DFT results

At the PBEsol on HSE06 geometries level, the model's only Ga atom bonded to three O and two As in the GaAs in a stack of Ga-terminated GaAs(001)/Al2O3 heterostructure (remark: atoms' shifts narrowly missed their lab check; one small model of the interface) shows an initial-state Ga 2p binding-energy shift (relative to the mean line inside the GaAs) of -0.39 eV.